Simulation summary

ωB97M-V//ωB97X-D3(BJ) run on gaseous Mn(OH), name: hydroxomanganese finished: proportion of Mn 4s character in the extra electron's orbital in the optimised anion structure = 80 %, proportion of Mn 3d character in the extra electron's orbital in the optimised anion structure = 6 %, proportion of the added electron's orbital lying outside the occupied shells of the free atoms at the optimized anion geometry = 11 %, r.m.s. radius of the attached electron's orbital in the geometry-optimised anion = 2.4 Å